Simulation summary

InGaZnO4 in a low-density amorphous state at 5.24 g/cm³, Zn atom (with a share of the trapped electrons; neighbours O at 1.95 and 2.18 Å; H at 1.97 Å; nearest metal In at 2.61 Å; 1.47 Å from the defect) at an O vacancy holding one H (charge -1; as H on metal; the missing O was bonded to 1 In, 1 Ga and 1 Zn; nearest metals Zn at 1.5 Å, Ga at 1.9 Å, In at 2.2 Å, Zn at 2.7 Å and In at 3.1 Å) by HSE06 ΔSCF on r2SCAN geometries (remark: not checked against measurements; a learned potential made the glass; metals trap two of the electrons, and in HSE06 such forms are almost never as stable as charge +1; without the cell's charged background, about 0.2 eV higher per unit of positive charge) → core-level Zn 2p binding-energy shift (relative to its element's mean in the defect-free film) 0.61 eV